We ran r2SCAN+D4 on AlInZn3Se3S3 in P1, no. 1 (remark: doubtful: it includes the strain energy of another functional's geometry) and found that its Zn3InAlSe6–Zn3InAlS6 mixing energy (R3 endmembers as reference) is 3.006 meV per atom.